Hf2GeO6 (space group #2) by r2SCAN meta-GGA → calculated minimum direct band gap 5.25 eV
H2Si2CO3 (space group #160) by HSE06 hybrid DFT → calculated minimum direct band gap 7.02 eV
copper magnesium tin sulfide (space group #6) by HSE06 hybrid DFT → calculated minimum direct band gap 0.65 eV [experimental value: Cu2MgSnS4 (I-42m): band gap = 1.6 eV]
Hf2ON2 (space group #12) by HSE06 hybrid DFT → calculated minimum direct band gap 3.66 eV, density 9.67 g cm⁻³, decomposition energy ΔEd (compound minus competing phases) 179 meV atom⁻¹
silver gallium sulfide (space group #166) by HSE06 hybrid DFT → calculated minimum direct band gap 0.91 eV [experimental value: AgGaS2 (I-42d): band gap = 2.7 eV]
Fe6WO12 (iron tungsten oxide) (space group #148) by HSE06 hybrid DFT → calculated minimum direct band gap 3.23 eV
LiCa6Ni3O12 (lithium calcium nickel oxide) (space group #5) by r2SCAN meta-GGA → calculated minimum direct band gap 1.11 eV
TlLaO3 (thallium lanthanum oxide) (space group #62) by HSE06 hybrid DFT → calculated minimum direct band gap 1.97 eV, density 8.64 g cm⁻³, decomposition energy ΔEd (compound minus competing phases) 60 meV atom⁻¹
PtAu2ZrO5 (platinum gold zirconium oxide) (space group #62) by r2SCAN meta-GGA → calculated minimum direct band gap 1.03 eV
Li3AlS2 (lithium aluminum sulfide) (space group #156) by r2SCAN meta-GGA → calculated minimum direct band gap 1.86 eV
Re3HSe4 (space group #2) by HSE06 hybrid DFT → calculated minimum direct band gap 1.97 eV, calculated Eg^SOC 1.75 eV
Sr3YFeN4 (strontium yttrium iron nitride) (space group #11) by r2SCAN meta-GGA → calculated minimum direct band gap 0.88 eV
SiTe2Se2 (space group #4) by r2SCAN+rVV10 → calculated minimum direct band gap 0.84 eV
double perovskite CaBa2TeO6 by HSE06 hybrid DFT → calculated minimum direct band gap 5.32 eV, calculated Eg^SOC 5.32 eV
Y2ZnRuO6 (yttrium zinc ruthenium oxide) (space group #11) by r2SCAN meta-GGA → calculated minimum direct band gap 0.47 eV
NaTmGe (sodium thulium germanide) (space group #62) by HSE06 hybrid DFT (remark: 4f levels left out) → calculated minimum direct band gap 1.35 eV, calculated Eg^SOC 1.18 eV
Li2FeF4 (space group C2/m) by r2SCAN+U → calculated minimum direct band gap 3.14 eV
Sc3In2N5 (scandium indium nitride) (space group #62) by r2SCAN meta-GGA → calculated minimum direct band gap 1.04 eV
CaHgO2 (calcium mercury oxide) (space group #166), nonmagnetic calculation by r2SCAN meta-GGA → calculated minimum direct band gap 3.33 eV
BaSrZr2O6 (barium strontium zirconium oxide) (space group #121) by HSE06 hybrid DFT → calculated minimum direct band gap 5.06 eV
Cu4MgO3 (copper magnesium oxide) (space group #13) by r2SCAN meta-GGA → calculated minimum direct band gap 0.76 eV
BiZn2RhO5 (space group P21/m) by r2SCAN+rVV10 → calculated minimum direct band gap 1.11 eV
FLiBe (space group #227) by HSE06 hybrid DFT → calculated minimum direct band gap 11.64 eV
Ag4TeO5 (space group C2/c) by HSE06 hybrid DFT → calculated minimum direct band gap 1.00 eV
Mn2Zn5Ba2As2Te4Se2 (space group #115) by HSE06 hybrid DFT → calculated minimum direct band gap 1.31 eV, calculated Eg^SOC 1.27 eV
Ta5F19 (tantalum fluoride) (space group #143), nonmagnetic calculation by r2SCAN+U+rVV10 → calculated minimum direct band gap 1.38 eV
Be3(BO3)(CO3)(OH) (space group #4) by HSE06 hybrid DFT → calculated minimum direct band gap 7.51 eV, density 2.16 g cm⁻³, decomposition energy ΔEd (compound minus competing phases) 37 meV atom⁻¹
Mg2Pd3Ti2O12 (space group P-1) by r2SCANh → calculated minimum direct band gap 2.90 eV, density 5.23 g cm⁻³, decomposition energy ΔEd (compound minus competing phases) 68 meV atom⁻¹
HfSiF8 (space group #84) by r2SCAN+rVV10 → calculated minimum direct band gap 6.75 eV
AlB3C3 (space group P21/c) by HSE06 hybrid DFT → calculated minimum direct band gap 2.56 eV
magnesium telluromolybdate (space group #18) by HSE06 hybrid DFT → calculated minimum direct band gap 4.28 eV
GaV2O4 (gallium vanadium oxide) (space group #119) by HSE06 hybrid DFT → calculated minimum direct band gap 1.07 eV, density 5.37 g cm⁻³, decomposition energy ΔEd (compound minus competing phases) -12 meV atom⁻¹